Simulation summary

* Si at the Σ9 (221)[1-10] symmetric tilt grain boundary in fcc Cu, one solute atom per 0.77 nm²: PBEsol (remark: the same calculation in r2SCAN missed its lab check) E_seg,min (from a bulk Cu substitutional site, negative if bound) -0.23 eV